DFT results

At the r²SCAN+rVV10 level, AlPTe4 in P-42c shows a vib. free energy (50 K) of 27 meV atom⁻¹, a vib. free energy (100 K) of 20 meV atom⁻¹, a vib. free energy (200 K) of -7 meV atom⁻¹, a vib. free energy (298 K) of -45 meV atom⁻¹, a vib. free energy (600 K) of -203 meV atom⁻¹ and a vib. free energy (1000 K) of -471 meV atom⁻¹. According to r²SCAN+rVV10, Ag2S in P21212 has a vib. free energy (50 K) of 23 meV atom⁻¹, a vib. free energy (100 K) of 16 meV atom⁻¹, a vib. free energy (200 K) of -12 meV atom⁻¹, a vib. free energy (298 K) of -51 meV atom⁻¹, a vib. free energy (600 K) of -214 meV atom⁻¹ and a vib. free energy (1000 K) of -489 meV atom⁻¹. At the r2SCAN meta-GGA level, Li2CaSiO4 in I-42m shows a vib. free energy (50 K) of 83 meV atom⁻¹, a vib. free energy (100 K) of 82 meV atom⁻¹, a vib. free energy (200 K) of 77 meV atom⁻¹, a vib. free energy (298 K) of 65 meV atom⁻¹, a vib. free energy (600 K) of -5 meV atom⁻¹ and a vib. free energy (1000 K) of -150 meV atom⁻¹. At the r2SCAN meta-GGA level, Y3(BO3)S3 in P-1 shows a vib. free energy (50 K) of 66 meV atom⁻¹, a vib. free energy (100 K) of 64 meV atom⁻¹, a vib. free energy (200 K) of 53 meV atom⁻¹, a vib. free energy (298 K) of 33 meV atom⁻¹, a vib. free energy (600 K) of -63 meV atom⁻¹ and a vib. free energy (1000 K) of -245 meV atom⁻¹.